Computed values

With LAK on r2SCAN geometries, we obtain for an O atom (bonded to 2 In and 1 Ga at 1.85 to 2.13 Å) in amorphous InGaZnO4 (defect-free, quenched sample 5) (remark: such values missed their lab check; a learned potential made the glass) a quadrupole coupling C_Q of ¹⁷O of 4.76 MHz. With RPBE, we obtain for antimony on the scandium site (Sb_Sc) in L12 Al3Sc (remark: not checked against measurements) an isotropic principal value of the elastic dipole (positive if it expands the crystal) of 6.0 eV. Calculations on the gas-phase dissociation Ga(CH2Ph)Cl2⁺ → GaCl2 + CH2Ph⁺ with ωB97M-V//ωB97X-D3(BJ) (remark: not checked against measurements) yield a dissociation energy at 0 K of 1.40 eV. Calculations on the elementary step *SiN → *N + *Si on Rh(211) with harmonic transition-state theory on RPBE//rev-vdW-DF2 yield a log10 of the forward rate constant in s⁻¹ (200 °C) of 5.5, a log10 of the forward rate constant in s⁻¹ (300 °C) of 6.9, a log10 of the forward rate constant in s⁻¹ (400 °C) of 7.8 and a log10 of the backward rate constant in s⁻¹ (300 °C, per site at unit coverages) of 1.9. With rev-vdW-DF2, we obtain for the MoO2Cl2 + B → MoO2Cl + BCl reaction with all species adsorbed on Mo(321) (remark: this method missed its lab check; only an estimate, as no saddle converged) an activation barrier from the separately adsorbed reactants of 1.22 eV. Calculations on the reaction O-H* + Hf(NMe2)4 → O-Hf(NMe2)3* + HNMe2 (Hf(NMe2)4 = tetrakis(dimethylamido)hafnium) at a full inhibitor layer of trimethoxy(propyl)silane (bound by Si(nPr)(OMe)3 + H* → SiC5H13O2* + CH4O; 2.0 per nm²) on amorphous WO3, OH coverage 4.1 nm⁻² (native WOx model) (1.46 nm² supercell, gas pressure 10 Pa) with transition-state theory on r2SCAN+rVV10 (remark: not checked against measurements; from a constrained structure, not a true saddle; its electronic state is in doubt; one patch of a glass that a learned potential made; with estimated vibrations) yield a Arrhenius activation energy of the reaction from the adsorbed state (250 °C) of 0.83 eV, a log10 of the prefactor of the reaction from the adsorbed state in s⁻¹ (250 °C) of 13.4 and a log10 of the rate constant of the reaction from the adsorbed state in s⁻¹ (250 °C) of 5.5. Calculations on the aqueous cleavage of the Si-O bond of Si(OH)3-OAl(OH)3⁻ (a cluster model of a silicate of Al) by acid hydrolysis with H3O⁺ (with 3 extra explicit water molecules and 1 M etchant, via an associative route) with r2SCAN-D4/SMD//B3LYP-D4 (remark: this method missed its lab check; the metal has fewer neighbors than in many solids, so may react far more easily than its film; the metal may hold too few waters; forms with a further bridge, which can be much lower, were left out) yield a Gibbs energy barrier at 25 °C (largest rise from the reactants or any minimum reached first) of 79.1 kJ/mol and a log10 of the Eyring rate per bond in s⁻¹ (25 °C, 1 mol/L of etchant) of -1.1. With PBEsol + Landauer transport, we obtain for chlorine at a Σ5 coincidence-site-lattice symmetric tilt boundary in fcc Ir, (210) plane and [001] tilt axis (sitting substitutionally on Ir positions, solute excess counted as 3.03 solute atoms per nm²) (remark: the same calculation in r2SCAN missed its lab check on pure metals' clean boundaries) a specific resistance added to the clean boundary's of 0.126 fΩ m², a specific resistance of 0.577 fΩ m², a mean electron reflection probability of 54.3 % and a Landauer conductance per area of 0.9422 ×10¹⁵ S/m². With optB88-vdW//rev-vdW-DF2, we obtain for cyclo[CH2CH2CH2CH2CH2]_ads → cyclo[CH2CH2CH2CH2CH]_ads + H_ads at the N/Ti-terminated TiN(100) surface (remark: the same calculation in rev-vdW-DF2 missed its lab check) an activation barrier from the adsorbed reactant of 1.45 eV and an energy of the transition state relative to the gas-phase reactant of 0.87 eV. Calculations on wurtzite AlN with Gd on 25% of the cation sites (stress-free, one quasi-random Al36Gd12N48 cell) with LDA yield a longitudinal sound speed along c at open circuit of 7.53 km/s. With rev-vdW-DF2, we obtain for the band of the S-C stretch of CH2 bonded to C and S (mixed with the skeletal bend at CH2 bonded to C and S; one mode per cell) at the reacting site after the step EtSH → SEt* + H* (EtSH dissociates at a bond to H) on clean Co(0001) surface (cell covering 0.8 square nanometres) (remark: such values missed their lab check in r2SCAN+rVV10; the product may have lower forms) a harmonic wavenumber of 584 cm-1. With scalar-relativistic PBE0, we obtain for an isolated pair of neutral Nb and Os atoms (lowest electronic state found, relative to the separate atoms) (remark: not checked against measurements) an interaction energy (0.35 Å apart) of 10438.5 eV, an interaction energy (0.4 Å apart) of 7163.4 eV, an interaction energy (0.45 Å apart) of 5009.1 eV, an interaction energy (0.5 Å apart) of 3532.9 eV, an interaction energy (0.6 Å apart) of 1881.8 eV and an interaction energy (0.7 Å apart) of 1078.8 eV. With r2SCAN-D4//ωB97X-D3(BJ), we obtain for the gas-phase dissociative electron attachment e⁻ + Pd(acac) → Pd⁻ + acac (acac: acetylacetonato) (remark: not checked against measurements) a thermochemical threshold energy at 0 K of 2.25 eV. With r2SCAN + Boltzmann transport with a constant relaxation time, we obtain for α2-Au3Zn (r²SCAN geometry, cell setting with c < b < a) (remark: this method missed its lab check on Hall coefficients for a constant mean free path) an ordinary weak-field Hall coefficient at 295 K (negative if electron-like) (field along a) of 0.788 ×10⁻¹⁰ m³/C, an ordinary weak-field Hall coefficient at 295 K (negative if electron-like) (field along b) of 5.01 ×10⁻¹⁰ m³/C, an ordinary weak-field Hall coefficient at 295 K (negative if electron-like) (field along c) of 3.26 ×10⁻¹⁰ m³/C and an ordinary weak-field Hall coefficient at 295 K (negative if electron-like) (averaged over directions) of 3.02 ×10⁻¹⁰ m³/C. Calculations on Si–O scission in SiO2 by NH2OH(aq) (attacking atom: O, cluster model: Si(OSiH3)3-OH) (with 3 extra explicit water molecules and 1 M etchant, via an associative route) with PBE0-D3(BJ)/SMD//B3LYP-D4 (remark: this method missed its lab check) yield a Gibbs energy of the reactant complex relative to the separated reactants (25 °C) of 18.1 kJ/mol, a Gibbs energy of the first transition state relative to the separated reactants (Si-O forms, 25 °C) of 52.3 kJ/mol, a Gibbs energy of the first intermediate relative to the separated reactants (adduct, 25 °C) of 34.0 kJ/mol, a Gibbs energy of the second intermediate relative to the separated reactants (adduct, 25 °C) of 74.3 kJ/mol, a Gibbs energy of the third transition state relative to the separated reactants (Si-O breaks, 25 °C) of 82.5 kJ/mol and a Gibbs energy of the product complex relative to the separated reactants (25 °C) of 39.8 kJ/mol. With scalar-relativistic CCSD(T), we obtain for an isolated pair of neutral Ar and Zr atoms (lowest electronic state found, head-on collision, by centre-of-mass energy) (remark: not checked against measurements) a distance of closest approach (at 1000 eV) of 0.550 Å and a distance of closest approach (at 3000 eV) of 0.3765 Å. With r2SCAN, we obtain for a Pt atom (bonded to 1 O at 2.17 Å and 8 Pt at 2.63 to 2.93 Å; in the electrode's outer plane) in a stack of pair of Pt(111) electrodes separated by amorphous SiO2 (remark: one small model of the interface; the stack has a lower, rebuilt form) a Bader charge of Pt (ground state) of 0.14 e. Calculations on the reaction Ta-N + H2O → Ta-OH + H-N of one molecule with one Ta-N bond in non-crystalline Ta3N5 (attack on the Ta of one TaN6 unit, at a 1.93 Å bond selected for a low-lying TS and product, leaving N shared by 2 Ta at an angle of 145°) with r2SCAN on r2SCAN+rVV10 geometries (remark: not checked against measurements; a learned potential made the glass; other bonds change too; the search is unsure in glasses with a metal) yield an energy of the molecule beside the bond before it reacts (relative to the free gas and the empty glass) of -0.19 eV. With r2SCAN+rVV10, we obtain for Pca2₁ Hf0.5Zr0.5O2:N (3.12% anion-site substitution, 1.56% of O sites vacant for charge compensation) (fully relaxed, single Hf16Zr16O61N2 SQS) an effective coordination number of N of 3.8 and a mean bond length of N of 2.130 Å. Calculations on a polar o-phase (Pca21) Hf0.5Zr0.5O2 (001) film with 6 layers of metal ions and vacuum on both sides (polar axis c, Hf and Zr in alternate planes, 1×2 cell, with 2 × (OH⁻ added on the positive face and H⁺ added on the negative face), doped with 1 La for Hf and 1 interstitial H per 53 Å² cell, dopants in the outermost cation layer at the polarization's positive face) with one-shot HSE06 on r2SCAN+rVV10 orbitals and geometries (remark: the same calculation in r2SCAN+rVV10 missed its lab check; includes a lasting rearrangement of the host with the dopants in the middle) yield a segregation energy from the film's middle (negative if favorable) of -1.897 eV per La. With ωB97M-V//r2SCAN+rVV10 with a CCSD(T) cluster correction, we obtain for the etch step (*Si)2(*SiF)SiF + HF(g) → (*Si)2SiF2 + *SiHF (HF breaking the Si-Si dimer bond) on Si(100)-(2×1):F with one F on each dimer atom (simulation cell with a 1.18 nm² cross-section parallel to the surface) (remark: not checked against measurements) an adsorption energy before reaction (negative if bound) of -0.28 eV and a reaction energy (from the separated reactants to the product) of -1.66 eV. With r2SCAN, we obtain for near-interfacial V_O defect with one F atom added, a-HfO2 on a-SiO2 (0.3 Å into the a-HfO2 from interface 1) (remark: one site in one model; a metastable level in HSE06; the same calculation in HSE06 missed its lab check) a transition level above valence band of amorphous HfO2 (0/-1) of 1.73 eV. With optB88-vdW//rev-vdW-DF2, we obtain for the orthorhombic HfSi (101) surface [Pnma] (outer planes as cut: Si/Hf/Hf/Hf at depths of 0.0/0.1/1.1/1.5 Å, axes: 6.9 × 3.8 × 5.2 Å) (remark: not checked against measurements) a work function of 4.42 eV. Calculations on the reaction Si2H6(g) → SiH3* + SiH3* (dissociative adsorption) at the two atoms of one dimer (bare Si and bare Si) on otherwise H-covered Si(001)-2×1, with one As atom just under the site (2.36 nm² cell) with transition-state theory on rev-vdW-DF2//r2SCAN+rVV10 (remark: r2SCAN+rVV10 missed its lab check on barriers; a lower path may exist) yield a log10 of the rate of crossing the barrier in s⁻¹ (from the gas at 1 Torr, per free site, 400 °C) of -3.7, a log10 of the rate of crossing the barrier in s⁻¹ (from the gas at 1 Torr, per free site, 600 °C) of -2.2, a log10 of the rate of crossing the barrier in s⁻¹ (from the gas at 1 Torr, per free site, 800 °C) of -1.2, a log10 of the rate of crossing the barrier in s⁻¹ (from the gas at 1 Torr, per free site, 1000 °C) of -0.5, a log10 of the rate constant of crossing the barrier in s⁻¹ (from the adsorbed state, 400 °C) of 3.9 and a log10 of the rate constant of crossing the barrier in s⁻¹ (from the adsorbed state, 600 °C) of 5.9. Calculations on the reaction Ru(PhEt)(Et-chd) → Ru(PhEt)* + Et-chd* (Ru(PhEt)(Et-chd) = (1-ethyl-1,4-cyclohexadiene)(ethylbenzene)ruthenium) at a full inhibitor layer of acetylacetone (enol) (bound by Hacac → C5H7O2* + ½ H2; 2.5 per nm²) on clean Ru(0001) surface (1.57 nm² supercell, gas pressure 10 Pa) with transition-state theory on rev-vdW-DF2//r2SCAN+rVV10 (remark: not checked against measurements; from a constrained structure, not a true saddle; the inhibitors move aside, over an unknown barrier; with estimated vibrations) yield a log10 of the rate constant of the reaction from the adsorbed state in s⁻¹ (250 °C) of -22.9. Calculations on orthorhombic Ca2Zn3Sn6 [Cmcm] (geometry optimized at the r²SCAN level, axis convention c < a < b) with LAK + Boltzmann transport with a constant relaxation time (remark: the same calculation in r2SCAN missed its lab check on Hall coefficients for a constant mean free path; the mean Hall coefficient's sign depends on the scattering that is assumed) yield an ordinary weak-field Hall coefficient at 295 K (negative if electron-like) (field along a) of 12.7 ×10⁻¹⁰ m³/C, an ordinary weak-field Hall coefficient at 295 K (negative if electron-like) (field along b) of -5.23 ×10⁻¹⁰ m³/C, an ordinary weak-field Hall coefficient at 295 K (negative if electron-like) (field along c) of 8.59 ×10⁻¹⁰ m³/C and an ordinary weak-field Hall coefficient at 295 K (negative if electron-like) (averaged over directions) of 5.36 ×10⁻¹⁰ m³/C. Calculations on the gas-phase dissociation SnH3Ph → SnH2Ph + H with ωB97M-V//ωB97X-D3(BJ) (remark: not checked against measurements) yield a bond dissociation energy at 0 K of 3.18 eV. With PBE0-D3(BJ)//ωB97X-D3(BJ), we obtain for the gas-phase dissociation Sn(iPr)(NMe2)2 → Sn(NMe2)2 + iPr (remark: not checked against measurements) a bond dissociation energy at 0 K of 0.64 eV. Calculations on cubic SiC [F-43m] (pure shear stress on the (111) plane in the [1-10] direction) with r2SCAN yield a volume change (at 42% shear strain) of -5.3 %. With ωB97X-D3(BJ), we obtain for gaseous RuCpH(CO)⁻ (doublet, anion of: carbonyl(cyclopentadienyl)hydridoruthenium) a shortest Ru-C distance (center to ligand) of 1.809 Å, a longest Ru-C distance (center to ligand) of 2.333 Å, a Ru-H distance (center to ligand) of 1.637 Å, a C-Ru-Cp angle of 137 degrees, a C-Ru-H angle of 87 degrees and a Cp-Ru-H angle of 129 degrees. With rev-vdW-DF2//r2SCAN+rVV10, we obtain for the reaction [C5H7O2]* + MoOF4 → F* + [C5H7O2]MoOF3 at a full inhibitor layer of acetylacetone (enol) (bound by Hacac + NH2* → C5H7O2* + NH3; 3.4 per nm²), less one molecule per cell, on amorphous Si3N4 with surface densities of 4.3 NH2 and 4.3 NH per nm² (cell footprint 1.16 nm²) (remark: not checked against measurements; its edge-sharing tetrahedra may be unusually reactive; one patch of a glass that a learned potential made; the slab has a lower form) a reaction energy (from the separated reactants to the adsorbed products) of -0.39 eV and a reaction energy (from the separated reactants to the separated products) of -0.71 eV. With LDA, we obtain for a perovskite cell of 4 SrTiO3 units with 1 of its titanium atoms replaced by hafnium ((001) layer biaxially strained by -3%, P4 space group, pseudocubic a axis no longer than b) (remark: the same calculation in r2SCAN+rVV10 missed its lab check; for one orientation of the dopants; the cell is polar, so this may be a frozen ferroelectric's response; r2SCAN+rVV10 missed a lab check of how strain shifts anatase's soft mode; omits the quantum motion that keeps real SrTiO3 non-polar) a soft-mode frequency along a of 139 cm-1, a soft-mode frequency along b of 139 cm-1, a soft-mode frequency along c of 136 cm-1, a soft-mode share of the ionic permittivity along a of 0.14, a soft-mode share of the ionic permittivity along b of 0.14 and a soft-mode share of the ionic permittivity along c of 0.11.